r²SCAN gives CsRbTl2F4 [P2/m] a CBM effective mass of 0.49 m_0. r²SCAN gives Cs4ZnGe2O7 [P-1, triclinic] a CBM effective mass of 0.45 m_0. r²SCAN gives ZnCd<sub>4</sub>S<sub>5</sub> [R3m, no. 160] a CBM effective mass of 0.17 m_0. r2SCAN+rVV10 gives Rb3Nd2PmS6 [C2/m] a CBM effective mass of 0.56 m_0.